Calculated properties

- TiPdSi2 in Pmc21: optB88-vdW average DOS within approximately ±0.2 eV of the Fermi level 0.410 states/eV per atom
- β-tin elemental silicon in I41/amd, tetragonal, (110) slab, 21.9 Å film: WC average DOS within approximately ±0.2 eV of the Fermi level 0.387 states/eV per atom
- FeMo2 in P-3m1: GGA-PBE average DOS within approximately ±0.2 eV of the Fermi level 0.717 states/eV per atom, Fermi-surface average of vF 4.783 10⁵ m/s, spin polarization around the Fermi energy 18.82 %, largest local magnetic moment (spin contribution) 2.351 μ_B
- C1 N2 Zr3 in Immm, orthorhombic, (010) slab, 4.6 Å film: DFT-LDA average DOS within approximately ±0.2 eV of the Fermi level 0.402 states/eV per atom
- zirconium(III) nitride, film with its surfaces parallel to the (10-10) planes, about 8 Å thick, with Ta for the outermost Zr: GGA-PBE average DOS within approximately ±0.2 eV of the Fermi level 0.324 states/eV per atom
- hcp nickel, (10-10) slab, 8.6 Å film: GGA-PBE average DOS within approximately ±0.2 eV of the Fermi level 1.890 states/eV per atom, spin polarization around the Fermi energy -82.12 %, largest local magnetic moment (spin contribution) 0.721 μ_B
- Hg, (101) film, about 12 Å thick, with Zn for the outermost Hg: GGA-PBEsol average DOS within approximately ±0.2 eV of the Fermi level 0.265 states/eV per atom
- AuCd intermetallic in R-3m, rhombohedral, (11-20) slab, 9.0 Å film: GGA-PBEsol average DOS within approximately ±0.2 eV of the Fermi level 0.350 states/eV per atom
- Ti2MoAl in Fm-3m, (110) surface, 11.1 Å film: GGA-PBEsol average DOS within approximately ±0.2 eV of the Fermi level 0.970 states/eV per atom
- tetragonal caesium superoxide, (100) slab, 4.5 Å film: r²SCAN average DOS within approximately ±0.2 eV of the Fermi level 2.110 states/eV per atom
- V2HfTa2C5 in Immm, (010) surface, 8.8 Å film: GGA-PBEsol average DOS within approximately ±0.2 eV of the Fermi level 0.373 states/eV per atom
- nickel diarsenide in Fm-3m, cubic, (111) slab, 16.7 Å film: GGA-PBEsol average DOS within approximately ±0.2 eV of the Fermi level 0.406 states/eV per atom